DFT results

Crystal, System, Method, Remark, Initial-state O 1s binding-energy shift (relative to its element's mean in the defect-free film) [eV], Initial-state O 1s binding-energy shift (relative to the same atom without the defect) [eV]
InGaZnO₄ (amorphous), "O atom (bonded to 3 In and 1 Zn; 3.51 Å from the defect) at interstitial H (charge -1; as a hydroxyl; nearest metals In at 2.6 Å, Zn at 2.6 Å, Ga at 2.7 Å, In at 2.7 Å and In at 2.7 Å)", r2SCAN, "not checked against measurements; a learned potential made the glass; metals trap two of the electrons, and in HSE06 such forms are almost never as stable as charge +1; without the cell's charged background, about 0.2 eV higher per unit of positive charge; with the core hole its sign may differ", -0.56, -0.52
Ga₂O₃ (amorphous), "O atom (bonded to 3 Ga; to 4 Ga without the defect; 2.19 Å from the defect) at an O vacancy (charge +2; the missing O was bonded to 3 Ga; nearest metals Ga at 2.1 Å, Ga at 2.4 Å, Ga at 3.0 Å, Ga at 3.2 Å and Ga at 3.5 Å)", r2SCAN, "not checked against measurements; a learned potential made the glass; the structure isn't a minimum in HSE06; includes a lasting rearrangement of the glass; without the cell's charged background, about 0.2 eV higher per unit of positive charge; with the core hole its sign may differ", 0.17, 0.19
non-crystalline In–Ga–Zn oxide with [In]:[Ga]:[Zn] = 1:3:2, "O atom (bonded to 1 In, 2 Ga and 1 Zn; 3.31 Å from the defect) at an O vacancy holding one H (charge -1; as H on metal; the missing O was bonded to 2 Ga and 1 Zn; nearest metals Zn at 1.2 Å, Ga at 1.8 Å, Ga at 2.2 Å, Zn at 3.1 Å and Zn at 3.6 Å)", r2SCAN, "not checked against measurements; a learned potential made the glass; metals trap two of the electrons, and in HSE06 such forms are almost never as stable as charge +1; includes a lasting rearrangement of the glass; without the cell's charged background, about 0.2 eV higher per unit of positive charge; with the core hole its sign may differ", 0.01, -0.13
non-crystalline In–Ga–Zn oxide with [In]:[Ga]:[Zn] = 2:2:1, "O atom (bonded to 1 In and 2 Ga; 4.00 Å from the defect) at interstitial H (charge -1; as H on metal; nearest metals In at 2.0 Å, Ga at 2.1 Å, In at 2.2 Å, Ga at 2.6 Å and Ga at 3.0 Å)", r2SCAN, "not checked against measurements; a learned potential made the glass; usually not the lowest form at this charge; without the cell's charged background, about 0.2 eV higher per unit of positive charge; with the core hole its sign may differ", -0.49, -0.14
a-In-Zn-O (cation ratio In:Zn = 1:1), "O atom (bonded to 3 In and 1 Zn; 3.14 Å from the defect) at interstitial H (charge -1; as a hydroxyl; nearest metals In at 2.6 Å, In at 2.6 Å, Zn at 2.7 Å, In at 2.7 Å and Zn at 2.7 Å)", r2SCAN, "not checked against measurements; a learned potential made the glass; the structure isn't a minimum in HSE06; it may ionize in a larger cell; metals trap two of the electrons, and in HSE06 such forms are almost never as stable as charge +1; includes a lasting rearrangement of the glass; without the cell's charged background, about 0.2 eV higher per unit of positive charge; with the core hole its sign may differ", 0.54, 0.24
non-crystalline In–Ga–Zn oxide with [In]:[Ga]:[Zn] = 5:1:6, "O atom (bonded to 2 In and 2 Zn; to 2 In and 1 Zn without the defect; 3.29 Å from the defect) at an O vacancy holding one H (charge -1; as H on metal; the missing O was bonded to 3 In; nearest metals In at 1.9 Å, In at 2.2 Å, In at 2.4 Å, In at 2.5 Å and Ga at 3.6 Å)", r2SCAN, "not checked against measurements; a learned potential made the glass; it may ionize in a larger cell; metals trap two of the electrons, and in HSE06 such forms are almost never as stable as charge +1; includes a lasting rearrangement of the glass; without the cell's charged background, about 0.2 eV higher per unit of positive charge; with the core hole its sign may differ", -0.31, 0.02
a-Ga-Zn-O (cation ratio Ga:Zn = 1:1), "O atom (bonded to 4 Zn; 3.29 Å from the defect) at an O vacancy holding one H (charge -1; as H on metal; the missing O was bonded to 2 Ga and 2 Zn; nearest metals Zn at 1.9 Å, Ga at 2.1 Å, Ga at 2.1 Å, Zn at 2.2 Å and Zn at 3.2 Å)", r2SCAN, "not checked against measurements; a learned potential made the glass; metals trap two of the electrons, and in HSE06 such forms are almost never as stable as charge +1; without the cell's charged background, about 0.2 eV higher per unit of positive charge; with the core hole its sign may differ", 0.03, -0.08
a-Ga-Zn-O (cation ratio Ga:Zn = 1:5), "O atom (bonded to 1 Ga and 3 Zn; 3.15 Å from the defect) at interstitial H (charge +1; as a hydroxyl; nearest metals Ga at 2.3 Å, Zn at 2.6 Å, Ga at 2.7 Å, Zn at 2.9 Å and Zn at 3.1 Å)", r2SCAN, "not checked against measurements; a learned potential made the glass; without the cell's charged background, about 0.2 eV higher per unit of positive charge; with the core hole its sign may differ", 0.56, -0.01
non-crystalline In–Ga–Zn oxide with [In]:[Ga]:[Zn] = 2:3:1, "O atom (bonded to 3 In and 1 Ga; 3.17 Å from the defect) at an O vacancy holding two H (charge +2; as one H on metal and a hydroxyl; the missing O was bonded to 2 In, 1 Ga and 1 Zn; nearest metals Ga at 1.8 Å, In at 2.2 Å, Zn at 2.5 Å, In at 2.5 Å and In at 3.6 Å)", r2SCAN, "not checked against measurements; a learned potential made the glass; without the cell's charged background, about 0.2 eV higher per unit of positive charge; with the core hole its sign may differ", 0.55, 0.24
non-crystalline In–Ga–Zn oxide with [In]:[Ga]:[Zn] = 5:1:3, "O atom (bonded to 1 In and 2 Zn; to 2 In and 2 Zn without the defect; 2.81 Å from the defect) at interstitial H (charge -1; as a hydroxyl; nearest metals Zn at 2.4 Å, Zn at 2.5 Å, In at 2.5 Å, In at 2.9 Å and In at 3.3 Å)", r2SCAN, "not checked against measurements; a learned potential made the glass; it may ionize in a larger cell; metals trap two of the electrons, and in HSE06 such forms are almost never as stable as charge +1; includes a lasting rearrangement of the glass; without the cell's charged background, about 0.2 eV higher per unit of positive charge; with the core hole its sign may differ", -0.38, -0.40
non-crystalline In–Ga–Zn oxide with [In]:[Ga]:[Zn] = 1:1:4, "O atom (bonded to 1 Ga and 3 Zn; 2.76 Å from the defect) at interstitial H (charge -1; as H on metal; nearest metals Zn at 1.7 Å, Zn at 1.8 Å, Zn at 2.4 Å, Zn at 2.6 Å and Zn at 2.6 Å)", r2SCAN, "not checked against measurements; a learned potential made the glass; usually not the lowest form at this charge; without the cell's charged background, about 0.2 eV higher per unit of positive charge; with the core hole its sign may differ", 0.58, -0.14
non-crystalline In–Ga–Zn oxide with [In]:[Ga]:[Zn] = 1:2:1, "O atom (bonded to 1 In and 2 Ga; to 2 In and 2 Ga without the defect; 2.34 Å from the defect) at interstitial H (charge -1; as a hydroxyl; nearest metals Ga at 2.3 Å, Zn at 2.3 Å, In at 2.6 Å, Ga at 2.8 Å and Ga at 3.0 Å)", r2SCAN, "not checked against measurements; a learned potential made the glass; it may ionize in a larger cell; metals trap two of the electrons, and in HSE06 such forms are almost never as stable as charge +1; without the cell's charged background, about 0.2 eV higher per unit of positive charge; with the core hole its sign may differ", -0.29, -0.97
amorphous In-Ga oxide (In:Ga = 3:1), "O atom (bonded to 1 In and 2 Ga; 2.74 Å from the defect) at an O vacancy (charge +2; the missing O was bonded to 2 In and 1 Ga; nearest metals In at 2.4 Å, In at 2.5 Å, Ga at 3.0 Å, In at 3.2 Å and Ga at 3.4 Å)", r2SCAN, "not checked against measurements; a learned potential made the glass; without the cell's charged background, about 0.2 eV higher per unit of positive charge; with the core hole its sign may differ", 0.14, 0.13
non-crystalline In–Ga–Zn oxide with [In]:[Ga]:[Zn] = 3:1:2, "O atom (bonded to 1 In and 2 Ga; 2.91 Å from the defect) at an O vacancy (charge 0; the missing O was bonded to 2 In and 1 Ga; nearest metals Ga at 1.5 Å, In at 1.8 Å, In at 2.5 Å, Ga at 3.4 Å and Zn at 3.5 Å)", r2SCAN, not checked against measurements; a learned potential made the glass; with the core hole its sign may differ, 0.31, -0.14
a-In-Ga-O (cation ratio In:Ga = 1:1), "O atom (bonded to 1 In and 2 Ga; 1.50 Å from the defect) at interstitial H (charge +1; as a hydroxyl; nearest metals Ga at 2.4 Å, Ga at 2.5 Å, In at 2.5 Å, In at 2.6 Å and Ga at 3.1 Å)", r2SCAN, "not checked against measurements; a learned potential made the glass; without the cell's charged background, about 0.2 eV higher per unit of positive charge; with the core hole its sign may differ", 0.32, 0.34
non-crystalline In–Ga–Zn oxide with [In]:[Ga]:[Zn] = 1:4:1, "O atom (bonded to 1 In and 3 Ga; 2.82 Å from the defect) at an O vacancy holding two H (charge 0; as two H on metals; the missing O was bonded to 1 In and 2 Ga; nearest metals Ga at 2.1 Å, Ga at 2.4 Å, In at 2.5 Å, Ga at 2.9 Å and Ga at 3.3 Å)", r2SCAN, not checked against measurements; a learned potential made the glass; with the core hole its sign may differ, -0.01, -0.15
non-crystalline In–Ga–Zn oxide with [In]:[Ga]:[Zn] = 1:3:6, "O atom (bonded to 2 In and 2 Zn; 3.80 Å from the defect) at interstitial H (charge +1; as a hydroxyl; nearest metals Zn at 2.4 Å, Zn at 2.5 Å, Zn at 2.7 Å, Ga at 2.9 Å and In at 2.9 Å)", r2SCAN, "not checked against measurements; a learned potential made the glass; without the cell's charged background, about 0.2 eV higher per unit of positive charge; with the core hole its sign may differ", 0.04, 0.10
a-In-Zn-O (cation ratio In:Zn = 1:3), "O atom (bonded to 4 Zn; 3.28 Å from the defect) at an O vacancy (charge +2; the missing O was bonded to 4 Zn; nearest metals Zn at 2.4 Å, Zn at 2.5 Å, Zn at 2.6 Å, Zn at 2.6 Å and Zn at 3.3 Å)", r2SCAN, "not checked against measurements; a learned potential made the glass; includes a lasting rearrangement of the glass; without the cell's charged background, about 0.2 eV higher per unit of positive charge; with the core hole its sign may differ", 0.21, 0.02
non-crystalline In–Ga–Zn oxide with [In]:[Ga]:[Zn] = 3:1:1, "O atom (bonded to 4 In; 3.05 Å from the defect) at an O vacancy holding one H (charge +1; as H on metal; the missing O was bonded to 2 In and 1 Ga; nearest metals Ga at 1.6 Å, In at 2.2 Å, In at 2.6 Å, In at 3.2 Å and In at 3.6 Å)", r2SCAN, "not checked against measurements; a learned potential made the glass; without the cell's charged background, about 0.2 eV higher per unit of positive charge; with the core hole its sign may differ", -0.25, 0.00
non-crystalline In–Ga–Zn oxide with [In]:[Ga]:[Zn] = 10:1:1, "O atom (bonded to 3 In and 1 Zn; 3.14 Å from the defect) at an O vacancy holding one H (charge +1; as H on metal; the missing O was bonded to 4 In; nearest metals In at 2.2 Å, In at 2.2 Å, In at 2.5 Å, In at 3.1 Å and Zn at 3.4 Å)", r2SCAN, "not checked against measurements; a learned potential made the glass; without the cell's charged background, about 0.2 eV higher per unit of positive charge; with the core hole its sign may differ", 0.57, 0.04
non-crystalline In–Ga–Zn oxide with [In]:[Ga]:[Zn] = 2:1:1, "O atom (bonded to 1 In, 1 Ga and 1 Zn; 3.78 Å from the defect) at interstitial H (charge +1; as a hydroxyl; nearest metals In at 2.4 Å, In at 2.5 Å, Ga at 2.6 Å, In at 2.8 Å and In at 3.0 Å)", r2SCAN, "not checked against measurements; a learned potential made the glass; without the cell's charged background, about 0.2 eV higher per unit of positive charge; with the core hole its sign may differ", -0.06, 0.42
a-In-Zn-O (cation ratio In:Zn = 2:1), "O atom (neighbours Zn at 2.01 Å (which has 4 O), In at 2.11 Å (5 O), In at 2.20 Å (5 O), In at 2.32 Å (4 O); 3.29 Å from the defect) at an O vacancy (charge 0; the missing O was bonded to 3 In; nearest metals In at 1.4 Å, In at 2.1 Å, In at 2.4 Å, In at 3.3 Å and In at 3.3 Å)", r2SCAN, not checked against measurements; a learned potential made the glass; with the core hole its sign may differ, 0.57, -0.15